First-principles data

According to r2SCAN, trigonal Fe8Nb3Y (No. 156) has a bulk modulus B0 of 141 GPa.
According to r2SCAN, quasi-harmonic to first order, rhombohedral Ti3NaN4 (No. 166) has an αV/3 at 300 K (r2SCAN) of 11.9 ppm/K, a linear thermal expansivity α averaged from 300 K to 1000 K using the r2SCAN meta-GGA of 13.7 ppm/K, a thermodynamic Gruneisen parameter γth at T = 300 K from the r2SCAN meta-GGA of 2.05, a r2SCAN thermal pressure coefficient at 300 K of 6.28 MPa/K, a coefficient of thermal expansion αa in the a direction at 300 K calculated with r2SCAN of 12.1 ppm/K and an axial thermal expansivity along b at T = 300 K from r²SCAN of 12.1 ppm/K.
According to HSE06, hexagonal MnSrO2 (No. 186) has a computed band gap of 3.04 eV.
According to r2SCAN+U, GeMo2O6 (Pnnm) has a ΔHf of -1.97 eV per atom.